DFT results

r2SCAN+rVV10 run on single Al adatom at a close-packed step of Cu(100) (remark: this method missed its lab check on metal adatoms) finished: adsorption energy at the step's foot, from the free atom (negative if bound) = -4.234 eV
HSE06-D3(BJ) on r2SCAN+rVV10 geometries run on one He atom on free-standing monolayer 1H-WS2 with two S vacancies, one in each face and as close as they can be (remark: r2SCAN+rVV10 missed its lab check on the few such cases measured) finished: adsorption energy (in its physisorption well, negative if bound) = -0.029 eV
harmonic transition-state theory on RPBE//rev-vdW-DF2 run on the reaction C2H5* → C2H4* + H* on Ni(111) finished: log10 of the forward rate constant in s⁻¹ (200 °C) = 9.6, log10 of the forward rate constant in s⁻¹ (300 °C) = 10.1, log10 of the forward rate constant in s⁻¹ (400 °C) = 10.5, log10 of the backward rate constant in s⁻¹ (300 °C, per site at unit coverages) = 8.2
rev-vdW-DF2 with spin-orbit coupling run on GaSe-type GaTe monolayer on a polar α-In2Se3 monolayer, 1×1 on 1×1 cells, the polar layer strained to fit, the polar layer's dipole towards GaSe-type GaTe, which lies on its fourfold side (remark: not checked against measurements) finished: valence band maximum relative to the vacuum above (at Γ) = -5.202 eV, share of the valence band maximum on layer 1 from the bottom = 100 %, share of the valence band maximum on layer 2 from the bottom = 0.00 %, conduction band minimum relative to the vacuum above (at Γ) = -4.391 eV, share of the conduction band minimum on layer 1 from the bottom = 59 %, share of the conduction band minimum on layer 2 from the bottom = 41 %
PBEsol + Boltzmann transport with a constant mean free path run on Zn7Ta6 (R-3m), r2SCAN-relaxed structure (remark: the same calculation in r2SCAN missed its lab check) finished: apparent carrier density from the size of the mean Hall coefficient at 295 K = 0.828 ×10²² cm⁻³, Hall mobility at 295 K per nm of mean free path = 2.65 cm²/(V s)
r2SCAN+rVV10 run on isolated Sb atom on suspended single-layer h-BN containing a hexavacancy (one hexagonal ring removed) (remark: not checked against measurements; the atom falls into the opening, which then holds it; leaving the opening costs more) finished: barrier to pass through the sheet from where it lands = 0.00 eV
transition-state theory on RPBE//r2SCAN+rVV10 run on OH-terminated α-cristobalite SiO2(101), 4.9 single SiOH/nm², reaction O-InMe2* + H2O → O-InMe(OH)* + CH4 (co-reactant's ligand exchange; following O-H* + InMe3 → O-InMe2* + CH4; the grafted In is bonded to one O and one OH of the surface), slab model with a 1.63 nm² lateral cell (remark: r2SCAN+rVV10 missed its lab check on barriers) finished: log10 of the rate constant of crossing the barrier in s⁻¹ (from the adsorbed state, 300 °C) = 3.8, log10 of the rate constant of crossing the barrier in s⁻¹ (from the adsorbed state, 400 °C) = 5.3
GGA-PBEsol run on zinc-blende GeSi (F-43m), Zn on Si's site, ordered model, charge -2 finished: on-site force constant of Zn (in any direction) = 8.8 eV/Å²
PBE0-D3(BJ) run on gas-phase reaction Y(NEtMe)3 → YH(NEtMe)2 + MeN=CHMe (remark: not checked against measurements; the saddle lies below the separated products) finished: activation enthalpy at 298 K (one step) = 89.2 kJ/mol, activation entropy at 298 K and 1 bar (one step) = 4 J/(mol K)
rev-vdW-DF2//r2SCAN+rVV10 run on hydroxylated bixbyite Y2O3(111), with 3.1 bridging OH per nm², after adsorbing 4.1 HF per nm², 1.94 nm² cell finished: shift of the vacuum level from the unmodified surface (against the potential deep in the slab) = -0.15 eV
scalar-relativistic CCSD(T) run on free pair of neutral neon and rhodium atoms, lowest state found, referenced to the free atoms (remark: not checked against measurements) finished: interaction energy (0.6 Å apart) = 485.8 eV, interaction energy (0.7 Å apart) = 282.3 eV, interaction energy (0.8 Å apart) = 173.5 eV, interaction energy (1 Å apart) = 70.76 eV, interaction energy (1.1 Å apart) = 45.22 eV, interaction energy (1.2 Å apart) = 28.75 eV
PW6B95-D3(BJ)//ωB97X-D3(BJ) run on gas-phase TiCl4 + Al(CH3)3 ligand-exchange product complex before dissociation into Ti(CH3)Cl3 and Al(CH3)2Cl, spin multiplicity 1 (remark: not checked against measurements) finished: enthalpy at 298 K relative to the separated reactants = -84.3 kJ/mol
r²SCAN run on Si dangling bond back-bonded to three O atoms near the Si(111)/SiO2 interface, model 2, z = 1.2 Å into amorphous SiO2, with z = 0 at interface 1 (remark: one site in one model; one charge is only metastable; the same calculation in HSE06 missed its lab check) finished: transition level above valence band of Si (+1/0) = -0.04 eV
a mean-field microkinetic model on rev-vdW-DF2 (worse than guessing on published processes) run on Al3Sc on Al/Sc-terminated Al3Sc(111) (thermal ALD, dosing order: Sc(Me-amd)3, Al(CH3)2Cl, H2), doses: 10 Pa for 2 s then 100 Pa for 10 s then 100 Pa for 10 s, with 5 s purges, Me-amd: N,N'-dimethylacetamidinate (remark: this model missed its lab check; the precursor already loosens a ligand as it lands; the model has no sink for the precursor's carbon, so any that stays limits growth; saturation is unsure, as dense layers rebuild the surface; no growth of Al3Sc, with solid AlN favoured; that may be false, as this functional puts deposition too far uphill; not yet steady) finished: net Al growth per cycle (100 °C) = 0.00 atoms/nm², net Sc growth per cycle (100 °C) = 0.00 atoms/nm², net Al growth per cycle (200 °C) = 0.033 atoms/nm², net Sc growth per cycle (200 °C) = 0.00 atoms/nm²
ωB97X-D3(BJ) run on the product complex of the gas-phase ligand exchange WCl5 + Si2H6 → WHCl4 + SiH3SiH2Cl, doublet finished: entropy at 298 K and 1 bar relative to the separated reactants = -147.0 J/(mol K), total Hirshfeld charge on the first reactant's atoms = -0.11 e, net spin population on the first reactant's atoms = 1.01
GGA-PBEsol run on a 3-atom In cluster on Ta(110), lowest form found, unreacted with the surface (remark: the same calculation in r2SCAN+rVV10 missed its lab check) finished: binding energy per atom against isolated adatoms (positive if bound) = 0.22 eV, energy to detach one atom as an isolated adatom = 0.42 eV, binding energy per atom against free atoms (positive if bound) = 3.31 eV
r2SCAN+rVV10//rev-vdW-DF2 run on reaction Ni(tmeda)Cl2* → Ni(CH3N(CH3)CH2CHN(CH3)CH3)Cl2* + H* on Ni-terminated δ-Ni2Si(100) (axes b < a < c), tmeda: tetramethylethylenediamine (remark: the same calculation in rev-vdW-DF2 missed its lab check; may be bound too weakly, as this method favours another spin) finished: activation barrier from the adsorbed reactant = 0.90 eV, energy of the transition state relative to the gas-phase reactant = -1.42 eV
ωB97M-V/SMD//B3LYP-D4 run on first transition state in the aqueous oxidation of the Si-Ge bond of SiH2(OH)-Ge(SiH3)3 (a cluster model of SiGe) by H2O2, 3 further explicit waters, etchant at 1 mol/L, multistep oxidation; at this point: Si-O forms and H transfer finished: Si-Ge Wiberg bond order (bond to the leaving group) = 0.87, intrinsic atomic orbital charge on the central Si = 0.96 e, intrinsic atomic orbital charge on the leaving Ge = -0.34 e, Si-O Wiberg bond order (forming bond) = 0.34
B2GP-PLYP-D3(BJ)//ωB97X-D3(BJ) run on gaseous iPr-amd, name: the neutral radical of the N,N'-diisopropylacetamidinato ligand finished: adiabatic electron affinity = 1.99 eV
B2GP-PLYP-D3(BJ)//ωB97X-D3(BJ) run on gas-phase dissociative electron attachment e⁻ + W(OMe)4 → W(OMe)3 + OCH3⁻ (remark: not checked against measurements) finished: thermochemical threshold energy at 0 K = 2.74 eV
r²SCAN run on amorphous ternary oxide containing indium and zinc in a mole ratio of 1 to 1, In atom (bonded to 5 O; to 6 O without the defect; 3.19 Å from the defect) at an O vacancy holding two H (charge +2; as one H on metal and a hydroxyl; the missing O was bonded to 4 In; nearest metals In at 2.0 Å, In at 2.1 Å, In at 2.4 Å, In at 2.6 Å and In at 3.5 Å) (remark: such values missed their lab check, which had only other elements; a learned potential made the glass; the sign means little, as η is near 1) finished: quadrupole coupling C_Q of ¹¹⁵In = -145 MHz, field-gradient asymmetry η = 1
harmonic transition-state theory on rev-vdW-DF2 run on the reaction TiCl* → Ti* + Cl* on Si-terminated TiSi(210) (axes b < c < a) (remark: this method missed its lab check on barriers; the saddle has no imaginary mode on a rigid slab) finished: log10 of the forward rate constant in s⁻¹ (200 °C) = 2.1, log10 of the forward rate constant in s⁻¹ (300 °C) = 4.1, log10 of the forward rate constant in s⁻¹ (400 °C) = 5.6
B2GP-PLYP-D3(BJ)//ωB97X-D3(BJ) run on the gas-phase dissociation In(PH3) → In + PH3 (remark: not checked against measurements) finished: bond dissociation energy at 0 K = 0.14 eV
r²SCAN run on amorphous In-Ga-Zn-O (In:Ga:Zn = 5:1:3), O atom (bonded to 2 In and 2 Zn at 1.94 to 2.26 Å), quenched sample no. 4, free of defects (remark: such values missed their lab check; a learned potential made the glass) finished: quadrupole coupling C_Q of ¹⁷O = -0.77 MHz, field-gradient asymmetry η = 0.75